Calculated properties

* Co2PtNi2Al5 [P4mm], Pt_Co[0] (site 2 of 2), periodic cell with 40 atoms: r²SCAN (remark: doubtful) net spin moment of the cell 3.553 μB
* NbVCo2Ge2 [Pm], Ir_Co (site 1 of 8), on 1 of 16 sublattice sites: r²SCAN substitution energy -0.14 eV
* Co4Pt5Ni4 [I4/m]: EAM (force field) elastic constant C44 83.98 GPa, Poisson's ratio (Hill average) 0.375, longitudinal speed of sound in a polycrystal 4.279 km/s, transverse speed of sound in a polycrystal 1.913 km/s, elastic Debye temperature 278.3 K
* AlB2-type TiB2 [P6/mmm], P substituting for B, 1 in 16: MS-B86bl substitution energy 2.71 eV
* Ti4C2SnPb [P2/m]: SCAN calculated band gap 0.00 eV
* Cd2SSe(0 0 1) surface [Pmmn], 7.8 Å slab: PBEsol surface energy 0.52 J/m²
* In7GaAs4Sb4 [Pm], Si_As (site 1 of 4), on 1 of 8 sublattice sites: PBEsol calculated gap between filled and empty levels 0.000 eV
* Pd3In [Pm-3m]: r²SCAN lattice constant a 3.999 Å